Computed values

Formula & System & Method & Remark & O K-edge absorption cross section at the 1st of 2 peaks [Mb] & Absolute height of the 2nd of 2 peaks in the oxygen K-edge absorption spectrum [Mb] \\
\hline
amorphous In-Ga-Zn-O (In:Ga:Zn = 2:3:1) & O atom (of a hydroxyl; neighbours Zn at 2.02 Å (which has 4 O), In at 2.19 Å (6 O), In at 2.25 Å (6 O); H at 1.017 Å; 1.02 Å from the defect) at interstitial H (charge +1; as a hydroxyl; nearest metals Ga at 2.5 Å, In at 2.6 Å, Zn at 2.7 Å, In at 2.8 Å and Ga at 2.8 Å), 1 eV broadening applied, energy calibrant: measured ZnO peak & r2SCAN with a full core hole & not checked against measurements; a learned potential made the glass & 0.93 & 1.31 \\